Calculated properties

Within HSE, interstitial O near the a-Al2O3/a-SiO2 interface (5.6 Å into amorphous SiO2 from interface 1, bonded to 1 O + 1 Si at charge +1 and to 2 Si at charge -2) (remark: one site in one model; not converged with the cell's size; this method missed its lab check; includes rebonding) is found to have a mass-weighted displacement ΔQ between charge states 0 and -2 of 12.8 amu^½ Å. Within DD-r2SCAN, a carbon antisite on the silicon site complexed with a vacant silicon site in 4H-SiC (global-minimum configuration found for each charge state) (remark: the spin is unsure; not checked against measurements) is found to have a minimum eigenvalue of the elastic dipole tensor P(q = -2), electron chemical potential at the VBM (positive for a defect that expands the host) of -13.8 eV, an elastic dipole tensor, middle principal component, q = -2, EF at VBM, positive if the defect expands the lattice of -13.2 eV and a maximum eigenvalue of the elastic dipole tensor Pij for q = -2 and EF = E_VBM (positive = expansive) of 1.2 eV. Substitutional tellurium on the selenium site in GeAsSe in No. 52 was studied in HSE, where its closest tellurium–germanium distance, charge state 0 equals 2.54 Å and its Te displacement from the ideal lattice site, charge state 0 equals 0.18 Å. Within harmonic transition-state theory on RPBE//rev-vdW-DF2, TaBr5* → TaBr4* + Br* on H-precovered, Si-terminated TaSi2(10-12) (13.8 H/nm²) (slab cell with a surface area of 1.53 nm²) (remark: any barrier to entering the layer is left out; may be too fast, as any rise to the separated fragments isn't counted) is found to have a log10 of the unblocked reaction probability per gas-surface encounter at 300 °C (no blocking by the layer) of -13.3. Within r2SCAN+rVV10, the band of the rock of NH2 bonded to Si (3 modes per cell) at the reacting site before the step N-H* + Si(nPr)(OMe)3 → N-Si(nPr)(OMe)2* + MeOH on β-Si3N4(0001) with surface densities of 6.0 nm⁻² for NH2 and 6.0 nm⁻² for NH (1.5 nm² per periodic cell) (remark: not checked against measurements) is found to have an out-of-plane IR intensity per cell of 4.3 km/mol. Within rev-vdW-DF2, Si2H6 adsorbed on silicon-terminated RhSi(011) with the MnP structure (lattice axes b < a < c) and a precoverage of 8.8 Cl per nm² (slab cell with a surface area of 1.58 nm²) (remark: an adsorbed state may be short-lived) is found to have a longest Si–H bond in the adsorbed species of 1.50 Å and an intra-adsorbate Si–Si bond length of 2.35 Å. Within RPBE//rev-vdW-DF2, SiH(CH3)3* dissociation into Si(CH3)3* + H* on the Mo(110) surface at an acac coverage of 2.3 nm⁻² (1.75 nm² cell, acac: acetylacetonate) (remark: the layer has a lower arrangement that the search missed; the reactant is unbound in this method, so this means little) is found to have an intrinsic activation energy of the surface step, from the adsorbed reactant of 1.51 eV. Within rev-vdW-DF2, a 0°-aligned MoS2 bilayer undergoing interlayer slip from AbA-BcB to AbA-CaC stacking (P⊥ = 4 GPa, sites bottom → top, anions uppercase) (remark: not checked against measurements) is found to have an ideal interlayer shear strength of 1253 MPa. Within rev-vdW-DF2, the reaction SiF* → F* + Si* on Si-terminated NbSi2(10-12) precovered with 13.7 Si per nm² (slab cell with a surface area of 1.53 nm²) (remark: this method missed its lab check on clean surfaces' barriers; the surface itself rearranges; the layer has a lower arrangement that the search missed) is found to have an intrinsic activation energy of the surface step, from the adsorbed reactant of 0.47 eV and a reverse activation energy relative to the separately adsorbed products of 0.84 eV. Within r2SCAN+rVV10, the reaction Si2Cl6(g) → SiCl3* + SiCl3* (dissociative adsorption; SiCl3 goes to the Si rest atom and SiCl3 to the Si adatom) at an adatom and the nearest rest atom (bare Si and bare Si) on adatom-reconstructed clean Si(111)-2×2 (in-plane supercell area 1.54 nm²) is found to have a smaller of the two new Si–Si bond distances in the product structure of 2.34 Å and a product r(Si–Si), max of 2 new bonds of 2.35 Å. Bi on In's site in InAl3P4 in P-43m (an ordered alloy) was studied in HSE, where its maximum stable charge state equals 2 e and its lowest charge state that is stable equals 0.00 e. AlCp adsorbed on Al-terminated Ni2Al3(10-11) was studied in r2SCAN+rVV10//rev-vdW-DF2 (remark: the same calculation in rev-vdW-DF2 missed its lab check), where its formation energy (against AlCp(g)) equals -1.94 eV and its formation energy w.r.t. Al(s) + CH4(g) + H2(g) equals 5.81 eV. Within HSE06 on r2SCAN geometries, the recoil ejection of H2O from the surface of HF-modified hydroxylated m-HfO2(-111) (2.3 terminal + 2.3 bridging OH/nm², plus 6.1 HF/nm²) (1.31 nm² cell at 0 K, H2O (no covalent bonds to the surface, O highest) kicked as a whole along the outward normal) (remark: not checked against measurements) is found to have an energy cost of removing a neutral H2O group with both fragment and surface held rigid of 0.83 eV. The band of the twist of NH2 bonded to two Ru (one mode per cell) at the reacting site before the step NH2* → NH* + H* (earlier: NH2 is adsorbed alone) on clean Ru(0001) surface (1.0 nm² per periodic cell) was studied in r2SCAN+rVV10 (remark: not checked against measurements), where its out-of-plane IR intensity per cell equals 0.0 km/mol. Within LAK on r2SCAN geometries, an In atom (bonded to 5 O; 2.88 Å from the defect) at interstitial H (charge -1; as H on metal; nearest metals In at 1.9 Å, In at 2.7 Å, In at 2.9 Å, In at 3.1 Å and In at 3.2 Å) in amorphous In2O3 (remark: such values missed their lab check, which had only other elements; a learned potential made the glass; usually not the lowest form at this charge) is found to have a ¹¹⁵In quadrupolar coupling constant C_Q of -205 MHz. Within TASK, V_P near the HfO2/InP(001) interface with In termination (2.0 Å into the InP from interface 2, the lower cation-terminated (001) face of InP against HfO2, at a site bonded to 4 In) (remark: one site in one model; a metastable level in HSE06; the defect moves or rebonds away from this site; not converged with the cell's size; the same calculation in HSE06 missed its lab check) is found to have a -2/-3 trap level above the InP valence band edge of 1.54 eV. The reaction O-H* + AlMe3 → O-AlMe2* + CH4 (first ligand exchange) on GaN(0001) with θ(OH) = 0.75 and θ(H2O) = 0.25 per top-layer Ga atom (in-plane supercell area 1.05 nm²) was studied in r2SCAN+rVV10 (remark: the polar slab has an unscreened field), where its d(H–C) at the TS (bond formed) equals 1.40 Å, its d(Al–O) at the TS (bond formed) equals 3.26 Å, its TS bond length of the O–H bond that is cleaved equals 1.21 Å, its TS bond length of the Al–C bond that is cleaved equals 2.13 Å and its lower bound on ν_imag at the transition state equals 875 1/cm. B substituting for Si at the coincidence interface of C54 TiSi2(001) with N-terminated wurtzite AlN(000-1) (substitutional on Si, 3.8 Å off the interface plane, area per solute 0.79 nm², surface cells matched 4:9, θ = 0.1°, ε(AlN) = 2.5% and 1.9%, a < b < c convention) was studied in r²SCAN (remark: not checked against measurements; an idealized interface, with no sites tried inside the AlN; a lower, rearranged form isn't counted; the solute relaxes over 1 Å off that site), where its segregation energy relative to a substitutional site in bulk TiSi2 (negative = favorable segregation) equals -1.18 eV. Within ωB97X-D3(BJ), the ligand-exchange pathway from IrF6 + AlI3 to IrF5I + AlFI2 in the gas phase is found to have a change in entropy from reactants to products at 298 K and 1 bar of 36.5 J/(mol K). Within GGA-PBEsol, molybdenum interstitial migration in argutite (GeO2) (path: the lowest for long-range travel along one line, charge +2) (remark: a rival form or path lies close; not checked against measurements) is found to have an activation volume for migration (positive when the barrier increases with pressure) of -3.9 Å³. Within DD-PBE0 on HSE06 geometries, substitutional cobalt on the hafnium site in zircon-type HfSiO4 (charge -3, spin 1, about C2v symmetry, nucleus: Si with 4 O at 1.59 to 1.64 Å, 3.77 Å from the atom with the most spin, mean of 2 alike) is found to have a Voronoi spin population of the atom of 0.000 electrons. Within HSE06-D3(BJ)//r2SCAN+rVV10, the etch step *Al + *OH + HF(g) + H2O(g) → *Al-F + H2O(g) + H2O(g) (HF turning OH into H2O, with H2O as the proton's relay) on AlN(10-10), with one OH on each top Al and one H on each top N (0.93 nm² cell) (remark: not checked against measurements; the surface is metastable, as it has a lower form) is found to have an energy barrier from the adsorbed reactants to the transition state of 0.48 eV, an energy of the transition state with respect to the infinitely separated reactants of -0.69 eV, a ΔE‡_rev (adsorbed products → TS) of 0.57 eV and an effective barrier (largest energy rise from an earlier to a later state along the pathway, including desorption) of 0.88 eV. Within rev-vdW-DF2, WO2Cl2 on N(CH3)2-precovered (4.0 nm⁻²) Si-terminated tetragonal WSi2(112) (slab cell with a surface area of 1.24 nm²) (remark: the surface itself rearranges; the layer rearranges into a higher form than its reference, and a lower one may exist) is found to have a shortest W(adsorbate)–W(surface) bond length of 2.52 Å, a shortest adsorbate-to-substrate W–Si bond distance of 2.69 Å, a shortest adsorbate-to-substrate O–Si bond distance of 1.68 Å, a longest W–Cl bond in the adsorbed species of 2.33 Å and a longest W–O bond in the adsorbed species of 1.98 Å. the reactant complex of the gas-phase protolysis Ir(cod)Cp + HCOOH → Ir(HCOO)(cod) + CpH (singlet; cod: 1,5-cyclooctadiene) was studied in ωB97X-D3(BJ), where its length of the Ir–C bond that is cleaved in the reaction equals 2.22 Å, its iridium-carbon bond order from Mayer analysis for the bond that the reaction breaks equals 1.99, its length of the H–O bond that is cleaved in the reaction equals 0.99 Å, its hydrogen-oxygen bond order from Mayer analysis for the bond that the reaction breaks equals 0.85, its d(Ir–O) for the bond formed by the reaction equals 3.50 Å and its Mayer bond order of the new Ir–O bond made by the reaction equals 0.00. Substitutional fluorine on the oxygen site complexed with substitutional zinc on the aluminum site in alpha-Al2O3 in No. 167 (charge -1, spin 1/2, about C1 symmetry, nucleus: F with 2 Al at 1.75 to 2.10 Å and 1 Zn at 2.06 Å, part of the defect, 2.06 Å from the atom with the most spin) was studied in HSE (remark: this charge is never the stable one; in a test radical the isotropic part was over 25% off the all-electron value), where its a_iso(¹⁹F) equals 1920 MHz and its anisotropic ¹⁹F hyperfine constant b (A∥ = a + 2b) equals 155 MHz. Within r2SCAN on r2SCAN+rVV10 geometries, the reaction Si-C + HBr → Si-Br + H-C of one molecule with one Si-C bond in organosilicate glass (SiCOH) with CH2 as a quarter of its bridges (modelled as Si32C16O48H32) (at one 1.87 Å bond picked for a low product, with the attacked Si bonded to 2 O and 2 C, and the leaving C to 2 H and 2 Si at angles of 103°, 114° and 116° to the bond) (remark: barely checked against measurements; the glass is a bond-switching model; other bonds change too; probably about 0.2 eV too low, to judge by coupled cluster on molecules) is found to have a relative TS energy ΔETS (w.r.t. the gas-phase reactant and guest-free glass) of 3.24 eV and a barrier to reaction from the molecule's energetically most favourable state beside the bond of 3.36 eV. Within PBEsol on rescaled r2SCAN geometries, an additional C atom in a-Ti47N33O20 (single cell, most stable site, Ti neighbors at 2.04, 2.08, 2.11, 2.13, 2.18, 2.29 Å, ZPE not included) (remark: not checked against measurements; a site's energy may be too low, if the glass itself settled; a most stable site has a host atom moved to another place, and a lower one may have been missed; a learned potential made the glass) is found to have a solution energy per atom at the lowest-energy site, referenced to diamond of -1.06 eV. gaseous OsC8H7O2 in the saturated vapor over solid Os2(C5H4Me)2(CO)4 (molecular crystal, space group P21/c, 2 formula units per primitive cell, hypothetical packing copied from the Ru analogue) was studied in r2SCAN-D4//rev-vdW-DF2 (remark: the same calculation in rev-vdW-DF2 missed its lab check on differences between like compounds; melting and decomposition are ignored; this method overstates metal-organics' vapor pressures, on average over tenfold), where its mole fraction at the temperature giving a vapor pressure of 1 Torr equals 2.7e-07. 3C-SiC (F-43m) with Zn on 3.12% of the Si sites (1.5×10²¹ cm⁻³) (periodic array of neutral dopants, at the undoped r2SCAN lattice, no spin-orbit coupling) was studied in TASK on r2SCAN geometries (remark: not checked against measurements; its carriers are neither clearly free nor bound; the valence band edge is ill-defined), where its calculated average energy of the next-to-lowest minority-spin dopant-induced band in the gap, from the valence band edge equals 0.48 eV, its calculated E_min − E_VBM of the second-lowest minority-spin in-gap impurity band equals 0.37 eV, its calculated E_top − E_VBM of the second-lowest minority-spin impurity band in the gap equals 0.61 eV, its filling fraction of the second-lowest in-gap impurity band in the minority-spin channel equals 4 %, its zinc fraction of the 2nd-lowest minority-spin impurity band in the gap equals 15 % and its share of the second-lowest minority-spin intragap impurity band carried by the host atoms adjacent to the Zn dopant equals 37 %. the CuAl2(001) surface reaction AlH(CH3)2* → Al(CH3)2* + H* (θ phase, Al-terminated slab, 6.8 at./nm² of preadsorbed I) (slab cell with a surface area of 1.46 nm²) was studied in rev-vdW-DF2 (remark: this method missed its lab check on clean surfaces' barriers; the surface itself rearranges; an adsorbed state may be short-lived; the layer rearranges into a higher form than its reference, and a lower one may exist), where its intrinsic activation energy of the surface step, from the adsorbed reactant equals 0.73 eV. Within CCSD(T)//ωB97X-D3(BJ), IrH(CO)3 + SiH2Cl2 → IrH(SiH2Cl)Cl(CO)3 (gas phase, oxidative addition) (remark: the same calculation in ωB97M-V missed its lab check on transition metals' reaction enthalpies) is found to have an enthalpy of reaction at 298 K of -45.6 kJ mol⁻¹. Within RPBE, beryllium diffusion along the CSL heterointerface of Rh(111) and O-terminated low-quartz SiO2(0001) (coincidence-site match of 13:4 surface cells, θ = 13.9°, SiO2 strain -1.5%, -1.5%) (remark: the same calculation in r2SCAN missed its lab check; an idealized interface) is found to have a Be interstitial(cy) migration barrier along [-101] of 1.27 eV and a Be interstitial(cy) migration barrier along [1-21] of 1.27 eV.